Sr2NiRhO6 (strontium nickel rhodium oxide) (I4/m) by r2SCAN+U => ρ 5.98 g cm⁻³
KNiAs (potassium nickel arsenide) (P4/nmm) by r2SCAN meta-GGA => ρ 4.35 g cm⁻³, formation energy ΔE_cp relative to the most competing phases 61 meV/atom, cohesive energy E_c 3.17 eV per atom, density of states at the Fermi level 0.77 per eV per atom
CuScS2 (P1) by r2SCAN meta-GGA => ρ 3.91 g cm⁻³, formation energy ΔE_cp relative to the most competing phases 21 meV/atom, cohesive energy E_c 4.93 eV per atom
Mn2TiO5 (Cmcm) by r2SCAN+U => ρ 4.30 g cm⁻³, formation energy ΔE_cp relative to the most competing phases 57 meV/atom
titanium dioxide (TiO2) (Pnma) by GGA-PBE => ρ 2.60 g cm⁻³, formation energy ΔE_cp relative to the most competing phases 12 meV/atom, cohesive energy E_c 6.89 eV per atom [experiment: TiO2 (rutile, P42/mnm): cohesive energy = 6.5805 eV per atom (0 K); TiO2 (α): density = 4.14 g/cm³]
CuAlSi2O6 (C2/c) by r2SCAN meta-GGA => ρ 4.04 g cm⁻³, formation energy ΔE_cp relative to the most competing phases 105 meV/atom, cohesive energy E_c 6.01 eV per atom
ReCoP (Pnma) by GGA-PBE => ρ 12.82 g cm⁻³, formation energy ΔE_cp relative to the most competing phases 92 meV/atom, cohesive energy E_c 5.79 eV per atom, density of states at the Fermi level 0.96 per eV per atom
GaBS3 (Cc) by r2SCAN meta-GGA => ρ 3.33 g cm⁻³, formation energy ΔE_cp relative to the most competing phases 85 meV/atom, cohesive energy E_c 4.15 eV per atom
(S8)3(AsI3) (R3m) by r2SCAN+D4 => ρ 2.61 g cm⁻³, formation energy ΔE_cp relative to the most competing phases 0 meV/atom
USc2Zr2Pt5 intermetallic (Cmcm), no spin by r2SCAN meta-GGA => ρ 12.73 g cm⁻³, cohesive energy E_c 6.42 eV per atom, density of states at the Fermi level 0.914 per eV per atom
Pt2Sn4Bi3 (R-3m) by r2SCAN meta-GGA => ρ 10.24 g cm⁻³, formation energy ΔE_cp relative to the most competing phases 76 meV/atom, cohesive energy E_c 3.69 eV per atom, density of states at the Fermi level 0.46 per eV per atom
Tl2CdSnS4 (thallium cadmium tin sulfide) (P4/nbm) by r2SCAN meta-GGA => ρ 6.08 g cm⁻³, formation energy ΔE_cp relative to the most competing phases 16 meV/atom, cohesive energy E_c 3.10 eV per atom